When Sr2CaMgCl8 [Immm] is calculated with rSCAN (remark: doubtful: it includes the strain energy of another functional's geometry), the energy of mixing from SrCaCl4 and SrMgCl4 in the Cmmm structure is 2.398 meV/atom.